First-principles data

When a loss peak (mostly the antisymmetric N-H stretch of weakly hydrogen-bonded NH2 bonded to Si) in the infrared difference spectrum (after less before, reacting groups only, field normal to the surface, 20 cm-1 line width) of the step Ru(chd)(CO)3 → Ru(chd)(CO)2* + CO (chd = 1,3-cyclohexadiene) on β-phase Si$_3$N$_4$ (0001) surface with areal densities of 6.0 NH$_2$/nm² and 6.0 NH/nm² (lateral cell size 1.5 nm²) is calculated with r2SCAN+rVV10 (remark: such values missed their lab check in r2SCAN+rVV10; the product may have lower forms), the harmonic vibrational frequency is 3600 cm^-1.
We ran DFT-r2SCAN on an O atom (bonded to 3 Ga; 3.93 Å from the defect) at an O vacancy holding two H (charge +2; as one H on metal and a hydroxyl; the missing O was bonded to 3 Ga; nearest metals Ga at 1.7 Å, Ga at 2.1 Å, Ga at 2.9 Å, Ga at 3.3 Å and Ga at 3.4 Å) in amorphous form of Ga$_2$O$_3$ (remark: not checked against measurements; a learned potential made the glass; without the cell's charged background, about 0.2 eV higher per unit of positive charge; with the core hole its sign may differ) and found that its initial-state contribution to the O 1s binding energy shift from the average over O atoms in the defect-free film is -0.68 eV and its initial-state O 1s core-level shift (CLS) from the same atom's binding energy in the pristine structure is 0.10 eV.
When adsorbed PH$_2$ → adsorbed PH + adsorbed H on θ-CuAl$_2$(101) with Al/Cu termination is calculated with rev-vdW-DF2, the P-H bond length in the transition state (breaking bond) is 1.96 Å, the transition-state imaginary-mode wavenumber with immobile slab atoms, sign dropped is 869 cm^-1, the net atomic Bader charges summed over the adsorbate in the transition state is -0.86 e and the ΔZPE‡ (forward) is -0.11 eV.
When HCOOH(ads) → HCOO(ads) + H(ads) on Mo(110) at a CH$_2$CHCH$_2$ precoverage of 2.7 nm⁻² (simulation cell of 1.12 nm² in the surface plane) is calculated with harmonic transition-state theory on RPBE//rev-vdW-DF2 (remark: further bonds break past the saddle), the base-10 logarithm of the forward reaction rate constant in s⁻¹ at 200 °C is 10.4, the base-10 logarithm of the forward reaction rate constant in s⁻¹ at 300 °C is 10.9, the base-10 logarithm of the forward reaction rate constant in s⁻¹ at 400 °C is 11.3 and the log10 of the backward rate constant in site⁻¹ s⁻¹ at 300 °C and unit coverages is -0.7.